## tetragonal RhScBa3AsO4(001) in P4/nmm
r2SCAN+rVV10 results
workfunction: 1.48 eV

## tetragonal AuCs2H2(001) in P4/mnc
r2SCAN+rVV10 results
workfunction: 2.34 eV

## rhombohedral Ti15S28(0001) in R32
r2SCAN+rVV10 results
workfunction: 5.66 eV

## ThCu2Ge2 in I4/mmm, (103) surface
r²SCAN results
workfunction: 3.80 eV

## tetragonal AlRu2Si(102) in P4/mmm
r²SCAN results
workfunction: 4.77 eV

## cubic ZrP (zirconium monophosphide) in Fm-3m, (100) face
r²SCAN results
workfunction: 3.73 eV

## monoclinic Pt3NiSi4(001) in P2_1/m, no spin
r²SCAN results
workfunction: 4.95 eV

## orthorhombic NiBa2Ge2(130) in Cmmm, no spin
r²SCAN results
workfunction: 2.17 eV

## Sc2RuPt in Fm-3m, (331) surface
r²SCAN results
workfunction: 3.86 eV

## NbWB in Cmcm, (130) surface
r²SCAN results
workfunction: 4.10 eV

## tetragonal ZnRh3GeTe(001) in P4/nmm
r²SCAN results
workfunction: 4.49 eV

## WFeSi in F-43m, (110) surface, no spin
r²SCAN results
workfunction: 4.67 eV

## monoclinic FeMnSi2(10-2) in P2_1
r²SCAN results
workfunction: 4.45 eV

## hexagonal ReAuN2(10-10) in P6_3/mmc
r²SCAN results
workfunction: 6.00 eV

## Ta6Ni16Ge3As4 in I4/mmm, (001) surface, no spin
r²SCAN results
workfunction: 4.98 eV

## hexagonal Ta5N6(10-12) in P6_3/mcm
r²SCAN results
workfunction: 3.36 eV

## orthorhombic Nb2CS2(010) in Cmmm
r²SCAN results
workfunction: 4.90 eV

## orthorhombic GaZr2Si3(110) in Pmma
r²SCAN results
workfunction: 4.01 eV

## ScGe2 in Cmcm, (010) surface
DFT-LDA results
workfunction: 4.93 eV

## cubic Ni20Mo3B6(311) in Fm-3m, no spin
GGA-PBEsol results
workfunction: 5.05 eV

## tetragonal AlRh2Ge(102) in P4/mmm
r²SCAN results
workfunction: 4.86 eV

## Zr2S in Pnma, (801) surface
r2SCAN+rVV10 results
workfunction: 3.70 eV

## tetragonal ZnAgTe2(001) in I-42d
r²SCAN results
workfunction: 5.24 eV

## PdPtBi2 in Cmcm, (010) surface
r²SCAN results
workfunction: 4.12 eV